DFT results

Compound & Space group & Case & Functional & Remark & Result \\
\hline
Ru & P63/mmc & free-standing 0.23 nm thick (10-10) film, 2 atomic layers, both faces Ru-terminated and cut 0.78 Å above the next layer & RPBE on rescaled r²SCAN geometries & not checked against measurements; the relaxation wasn't fully converged & per-atom excess energy E$_{exc}$ vs. bulk (0 K) 1.935 eV per atom; energy relative to bulk, normalised to the nominal surface area (T = 0 K) 2.63 J/m2 \\
CO$_{2}$* → CO* + O* on Al/Ni-terminated NiAl(110) & - & - & rev-vdW-DF2 & this method missed its lab check & activation energy from the adsorbed reactant 0.67 eV; energy of the activated complex relative to the reactant in the gas phase -0.03 eV \\
t-phase ZrO$_{2}$ (space group P42/nmc) with 6.25 cation% Al and 6.25 cation% Ta & - & 0 GPa, Zr$_{28}$Al$_{2}$Ta$_{2}$O$_{64}$ quasirandom supercell, single configuration & DFT-LDA & not checked against measurements & pseudocubic lattice parameter, shortest axis 5.006 angstrom; pseudocubic lattice parameter b$_{pc}$, with a$_{pc}$ ≤ b$_{pc}$ ≤ c$_{pc}$ 5.014 angstrom; longest pseudocubic axis 5.131 angstrom \\
sinoite (disilicon dinitride oxide) & - & missing silicon atom (VSi), charge -3, spin 1/2, about C1 symmetry, nucleus: N with 2 Si at 1.63 to 1.64 Å, 2.77 Å from the atom with the most spin & PBEsol on HSE06 geometries & - & a$_{iso}$(¹⁴N) 34.0 MHz; ¹⁴N dipolar HFCC A$_{dip}$ (A∥ = A$_{iso}$ + 2A_dip) 11.2 MHz; e²Qq/h (¹⁴N) -1.51 MHz; site spin magnetisation (Voronoi-cell integration) 0.243 electrons \\
free-standing brookite TiO$_{2}$(010) slab with 3 cation layers & - & indices defined for lattice constants 9.2, 5.4, 5.1 Å, nothing adsorbed & r²SCAN+rVV10 & not checked against measurements & layer-averaged bond length for cation layer 1 (layer 1 outermost, both faces averaged) 1.869 angstrom; layer-averaged bond length for cation layer 2 (layer 1 outermost, both faces averaged) 1.924 angstrom \\
oxygen-deficient antipolar Pbca Hf$_{0.5}$Zr$_{0.5}$O$_{2}$ with cation fractions of 6.25% La and 6.25% Ga compensated by vacancies at 3.12% of the oxygen positions & - & 0 GPa, Hf$_{14}$Zr$_{14}$La$_{2}$Ga$_{2}$O$_{62}$ quasirandom supercell, single configuration & r²SCAN+rVV10 & not checked against measurements & pseudocubic lattice parameter, shortest axis 5.053 angstrom; pseudocubic lattice parameter b$_{pc}$, with a$_{pc}$ ≤ b$_{pc}$ ≤ c$_{pc}$ 5.121 angstrom; longest pseudocubic axis 5.213 angstrom \\
Ni(PF$_{3}$)$_{4}$ surface species on NiSi(010) with Ni and Si in the outermost layer (axis lengths b < a < c) & - & - & rev-vdW-DF2 & the surface itself rearranges & ΔZPE_ads 0.01 eV; sum of net atomic Bader charges over the adsorbate -0.12 e; work function shift on adsorption at 1 adsorbate per 1.73 nm² -0.19 eV; highest adsorbate normal-mode frequency (harmonic approximation) 894 cm-1 \\
an O vacancy holding one H in amorphous In-Ga-Zn oxide (In:Ga:Zn = 1:3:6) & - & charge -1, with H bonded to Zn at 1.62 Å, Zn at 1.69 Å, and 2.41 Å from the nearest O & r²SCAN & a learned potential made the glass; this method's wavenumbers just missed their lab check & highest-frequency H vibrational mode (harmonic) 1766 cm-1; Bader charge on H -0.43 e \\
a-In–Ga–Zn–O with cation ratio In:Ga:Zn = 1:4:1 & - & O atom (bonded to 2 Ga and 1 Zn; 2.91 Å from the defect) at an O vacancy holding one H (charge -1; as H on metal; the missing O was bonded to 3 Ga; nearest metals Ga at 1.8 Å, Ga at 2.2 Å, Ga at 2.4 Å, Ga at 2.8 Å and Zn at 3.2 Å) & LAK on r²SCAN geometries & such values missed their lab check; a learned potential made the glass; it may ionize in a larger cell; metals trap two of the electrons, and in HSE06 such forms are almost never as stable as charge +1 & ¹⁷O NMR quadrupolar coupling parameter C_Q 3.99 MHz \\
a-InGaZnO$_{4}$ (low density, 5.24 g/cc) & - & O atom (bonded to 2 Ga and 2 Zn; to 2 Ga and 1 Zn without the defect; 2.75 Å from the defect) at an O vacancy holding two H (charge +2; as one H on metal and a hydroxyl; the missing O was bonded to 2 In and 2 Zn; nearest metals In at 2.0 Å, In at 2.2 Å, Zn at 2.2 Å, Zn at 2.3 Å and Ga at 3.4 Å) & r²SCAN & such values missed their lab check; a learned potential made the glass & ¹⁷O NMR quadrupolar coupling parameter C_Q 3.39 MHz; EFG asymmetry parameter η 0.07 \\
layered hexagonal (held flat) AlN with Lu on 16.7% of the cation sites & - & clamped to the wurtzite phase's (0001) plane at -2% biaxial strain, one quasi-random Al40Lu8N48 cell & r²SCAN+rVV10 & - & mean atomic charge of Al from Bader analysis 2.51 e; mean atomic charge of Lu from Bader analysis 1.90 e; mean atomic charge of N from Bader analysis -2.41 e \\
InP (F-43m) with Se on 1.56% of the P sites (3.1×10²⁰ cm⁻³) & - & periodic array of neutral dopants, at the undoped r2SCAN+rVV10 lattice & r²SCAN & the same calculation in HSE06 missed its lab check & change in optical m* on switching on spin-orbit coupling for the pristine host in the rigid-band approximation (RBA) at the same n-type carrier density 0.0 % \\
(0001)-oriented α-Al$_{2}$O$_{3}$ with its surface hydroxylated to 15.3 bridging OH per nm² & - & O atom (in a molecule with no bond to the surface; bonded to H and C; accepting an H bond from O, donating an H bond to O) of intact adsorbed acetylacetone (enol), coverage = 0.73/nm2 & HSE06 ΔSCF on r²SCAN+rVV10 geometries & - & E$_{B}$(O 1s) (adsorbate-free surface E$_{vac}$ = 0, calibrated to one experimental line) 537.98 eV; O 1s BE shift from the substrate signal 3.82 eV \\
zincite (zinc oxide) & - & sodium–vacancy complex (NaZn–VO), charge +1, atom: Na with 3 O at 2.15 to 2.18 Å, part of the defect & r²SCAN & - & Na Bader charge q (ground state) 0.85 e \\
the gas-phase reaction GaH2(OSiMe3) → GaH2 + OSiMe3 & - & - & ωB97M-V//PBE0-D3(BJ) & not checked against measurements & bond dissociation enthalpy at 298 K 459.5 kJ mol⁻¹; free energy change ΔG for the reaction at 298 K, 1 bar 411 kJ mol⁻¹; free energy change ΔG for the reaction at 500 K, 1 bar 377 kJ mol⁻¹; free energy change ΔG for the reaction at 700 K, 1 bar 343 kJ mol⁻¹ \\
gas-phase ion-pair formation e⁻ + Cu(acac)(N2) → Cu(N2)⁺ + acac⁻ + e⁻ & - & acac: acetylacetonato & r²SCAN-D4//ωB97X-D3(BJ) & not checked against measurements & 0 K thermochemical limit for the reaction 8.84 eV \\
amorphous SiO$_{2}$ with 4.1 OH/nm² & - & NH3 adsorbed on a full inhibitor layer of acetic acid (bound by AcOH + OH* → C2H3O2* + H2O; 3.4 per nm²), lateral cell area 1.45 nm², under 10 Pa of gas & transition-state theory on rev-vdW-DF2//r²SCAN+rVV10 & r2SCAN+rVV10 missed its lab check on layers' densities and losses; one patch of a glass that a learned potential made; the slab has a lower form & log₁₀ of the equilibrium fractional surface coverage of the undissociated molecule at 250 °C, reactions excluded -7.0 \\
two-atom system of uncharged Ge and Sb in free space & - & classical trajectories on the repulsive branch of the lowest potential curve found, Ge impinging on stationary Sb, laboratory impact energy & scalar-relativistic r²SCAN & not checked against measurements & S$_{n}$(E = 160 eV) 343 eV Å²; S$_{n}$(E = 479 eV) 661 eV Å²; S$_{n}$(E = 1597 eV) 1240 eV Å²; S$_{n}$(E = 4790 eV) 1940 eV Å² \\
hydroxyl-terminated bixbyite Y$_{2}$O$_{3}$(111) with 3.1 bridging OH groups per square nanometer & - & C atom (in C6H6N; bonded to H and 2 C, and to Y of the surface; one of 2 alike) of the adsorbed product of the step OH* + aniline → NHPh* + H2O, coverage = 0.52/nm2 & r²SCAN+rVV10 & the product may have lower forms & d_C-H 1.09 angstrom; smallest bonded C–C distance 1.38 angstrom; maximum bond distance r$_{max}$(C–C) 1.43 angstrom; C(adsorbate)-Y(surface) bond distance 2.87 angstrom; height h above the top non-H atom of the adsorbate-free slab 1.3 angstrom \\
α-titanium & - & phosphorus at a substitutional site (PTi) & r²SCAN & the same calculation in PBEsol missed its lab check & lowest eigenvalue of the elastic dipole tensor (positive for lattice expansion) -7.5 eV; intermediate eigenvalue of the elastic dipole tensor (positive for lattice expansion) -7.2 eV; maximum eigenvalue of the elastic dipole tensor P$_{ij}$ (positive = expansive) -7.2 eV \\
a-In–Ga–Zn–O with cation ratio In:Ga:Zn = 1:2:1 & - & In atom (neighbours O at 2.14, 2.27, 2.28, 2.33 and 2.33 Å; H at 1.79 and 2.40 Å; nearest metal Ga at 3.05 Å; 1.79 Å from the defect) at an O vacancy holding two H (charge 0; as two H on metals; the missing O was bonded to 1 In, 2 Ga and 1 Zn; nearest metals Zn at 1.9 Å, Ga at 2.0 Å, In at 2.2 Å, Ga at 3.0 Å and Ga at 3.2 Å) & HSE06 ΔSCF on r²SCAN geometries & not checked against measurements; a learned potential made the glass; includes a lasting rearrangement of the glass & ΔBE(In 3d) relative to the In mean in the defect-free film -0.20 eV \\
a-In–Ga–Zn–O with cation ratio In:Ga:Zn = 3:1:2 & - & O atom (bonded to 3 In and 1 Zn; 1.91 Å from the defect) at interstitial H (charge -1; as a hydroxyl; nearest metals In at 2.3 Å, In at 2.4 Å, In at 2.4 Å, In at 2.8 Å and In at 2.9 Å) & r²SCAN & not checked against measurements; a learned potential made the glass; it may ionize in a larger cell; metals trap two of the electrons, and in HSE06 such forms are almost never as stable as charge +1; without the cell's charged background, about 0.2 eV higher per unit of positive charge; with the core hole its sign may differ & initial-state oxygen 1s core-electron binding energy minus its mean value in the film without defects -0.18 eV; initial-state O 1s core-level binding energy shift relative to the same atom in the defect-free structure 0.09 eV \\
wurtzite Al$_{0.67}$Sc$_{0.33}$N co-doped with Mg (2.08% of cation sites) and Ti (2.08% of cation sites) & - & stress-free, single Al$_{30}$Sc$_{16}$TiMgN$_{48}$ special quasirandom structure, lowest-barrier path found without constraints for polarization reversal in 48 formula units & HSE06 on r²SCAN+rVV10 geometries & - & computed bandgap energy (at the transition state) 2.7 eV \\
an isolated pair of neutral K and V atoms & - & lowest electronic state found, classical scattering by the repulsive part of the potential, by centre-of-mass energy & scalar-relativistic ωB97M-V & not checked against measurements & momentum-transport cross section for collisions at 100 eV 3.36 Å²; momentum-transport cross section for collisions at 300 eV 1.92 Å²; momentum-transport cross section for collisions at 1000 eV 0.956 Å²; momentum-transport cross section for collisions at 3000 eV 0.440 Å² \\